DFT results

We ran LDA on the (11-20) surface plane of gray antimony (Sb) (17.5 Å film) and found that its calculated band gap is 0.00 eV. As measured, bulk Sb (amorphous) has a band gap of 0.1 eV.

We ran r2SCAN on the (11-20) surface plane of trigonal AlBN2 [P3m1] (4.3 Å film) and found that its calculated band gap is 2.34 eV.

When Sn3GeSe8 [P-3m1] is calculated with HSE03, the calculated band gap is 0.51 eV.

We ran PBE+D3(BJ) on a nanosheet of tetragonal Pd5AlI2 [I4/mmm] (1 layer) and found that its calculated band gap is 0.00 eV.